Simulation summary

Crystal  Symmetry  System  Theory  Remark  Result  expt.
MgZnSeTe  Pmm2, no. 25  -  r2SCAN  -  volume 27.6 Å³ per atom  -
ordered Mg0.5Zn0.5O  Cm, no. 8  -  rigid-ion Morse (force field)  -  volume 11.8 Å³ per atom  -
NaCl-type strontium telluride  -  -1.5% (001) biaxial strain  PBEsol  -  density 5.074 g/cm³; mean distance to the nearest neighbour 3.258 Å; shortest distance from Sr to its first shell of neighbours 3.258 Å; longest distance from Sr to its first shell of neighbours 3.319 Å; strain normal to the (001) plane 0.361 %  unstrained SrTe (rock-salt, Fm-3m): density 4.83 g/cm³
ordered Ge1.5Si1.5N4  C2, no. 5  -  PBE  doubtful  hole mass (harmonic mean over directions) 1.386 m_e  -
β-NiZn  Pm-3m, no. 221  -3.6% strain along the [001] axis, no transverse cell relaxation  r2SCAN  without LO-TO splitting  top optical phonon 271 cm⁻¹  -
ZnSiN2 (zinc silicon nitride)  P3m1, no. 156  -  PET-MAD-S 1.6 (machine-learned potential)  -  bulk modulus 184 GPa  -
monoclinic TiO  C2/m  -3% biaxial strain in the (001) plane  PBE  -  longest distance from O to its first shell of neighbours 2.159 Å; strain normal to the (001) plane 2.376 %  -
ZrSnO4  Cmmm, no. 65  -  HSE06  -  computed band gap 3.85 eV  -
LiBVO4  Pnma, no. 62  -  PBE+U  -  volume 9.5 Å³ per atom  -
TlGaAs2  P4/mmm  -  PET-OMat-S (machine-learned potential)  -  energy of formation 0.25 eV per atom  -
Mg4SnSiO8  F-43m  -  optB88-vdW  -  computed band gap 2.87 eV  -
SrMg3  P63/mmc, no. 194  +2.25% (0001) biaxial strain  PBEsol  -  volume 30.0 Å³ per atom  -
BiNb2SbS4  P-3m1, no. 164  +1% (0001) biaxial strain  PET-OMat-S (machine-learned potential)  -  volume 22.0 Å³ per atom  -
NaFeVO4  Cmcm, no. 63  -  PBE+U  -  energy of formation -2.15 eV per atom  -
Ir2NiAg2Cu7  Pmm2, no. 25  -  MACE-MPA-0 (machine-learned potential)  -  shear modulus (Hill average) 43.75 GPa; Young's modulus (Hill average) 118.8 GPa; Poisson's ratio (Hill average) 0.358; longitudinal speed of sound in a polycrystal 4.158 km/s; transverse speed of sound in a polycrystal 1.957 km/s; elastic Debye temperature 276.3 K  -
Ti2NbN3  Immm, no. 71  uniaxially strained by -0.75% along [100]  PBE  -  lattice constant a 3.018 Å; lattice constant b 4.315 Å; lattice constant c 9.194 Å; density 6.399 g/cm³; mean distance to the nearest neighbour 2.125 Å; shortest distance from Ti to its first shell of neighbours 2.113 Å  -
Cs2SnPbCl6  P4/mmm  +2% biaxial strain in the (001) plane  PBEsol  -  lattice constant a 5.679 Å; lattice constant c 11.06 Å; density 3.743 g/cm³; mean distance to the nearest neighbour 3.020 Å; shortest distance from Cs to its first shell of neighbours 3.930 Å; longest distance from Cs to its first shell of neighbours 4.016 Å  -
AlGa2P3  I-4m2, no. 119  +3% (001) biaxial strain  PBEsol  -  hole mass (harmonic mean over directions) 0.242 m_e; energy relative to the unstrained cell 14.25 meV/atom; mean in-plane stress, positive in tension 3.705 GPa  -
InGa2As2Sb  P3m1, no. 156  under biaxial strain of +4.5% in the (0001) plane, other dimensions fixed  PBEsol  -  energy relative to the unstrained cell 40.86 meV/atom; mean in-plane stress, positive in tension 5.079 GPa  -
RbPF6 (rubidium hexafluorophosphate)  R-3, no. 148  -  SevenNet-l3i5 (machine-learned potential)  -  lowest optical phonon at the zone centre (negative if imaginary) 28.57 cm⁻¹  -
21R-silicon carbide  R3m, no. 160  -  r2SCAN  -  density of states within about 0.4 eV of the Fermi level 0.167 states/eV per atom  -
κ-AlCo3C  -  -  PBEsol  doubtful: it includes the strain energy of another functional's geometry  energy of formation -0.26 eV per atom  -
Ga2BiBr  P-6m2  -  r²SCAN+rVV10  -  density of states within about 0.2 eV of the Fermi level 0.251 states/eV per atom  -
CsNbO3 (caesium niobate)  P4mm, no. 99  -  MACE-MPA-0 (machine-learned potential)  -  shear modulus (Hill average) 19.66 GPa; Young's modulus (Hill average) 52.90 GPa; energy relative to the Amm2 structure -48.59 meV/atom; Poisson's ratio (Hill average) 0.346  -
NaSb  P4/mmm, no. 123  -1% (001) biaxial strain  PBEsol  without LO-TO splitting  top optical phonon 186 cm⁻¹  -
PbSiGe2  R3m, no. 160  -  LAK  -  density of states within about 0.2 eV of the Fermi level 0.106 states/eV per atom  -
ScBiFe2O6  R3  -  MACE-MPA-0 (machine-learned potential)  -  volume 12.3 Å³ per atom  -
TiSiO4 (titanium orthosilicate)  Cmmm, no. 65  -  HSE06  -  computed band gap 2.65 eV  -
ordered Ga0.875Al0.125P  P-4m2, no. 115  -  PBEsol  without LO-TO splitting  top optical phonon 460 cm⁻¹  -
ScSbSe2Te  -  sheet  HSE06  doubtful  ionization potential 6.38 eV  -
Bi2RuAlO6  R-3, no. 148  -  TPSS  -  density of states within about 0.2 eV of the Fermi level 0.424 states/eV per atom; spin polarisation near the Fermi level -96.04 %; largest spin moment on one atom 0.723 μB  -
Ga4Te2SeS  P3m1  -  PBE+D3(BJ)  -  computed band gap 0.52 eV  -